ZrTiIr2Co2Zn2 in P-4m2, Na substituting for Zr, 1 in 4 by DFT-PBEsol -> energy of substitution 4.16 eV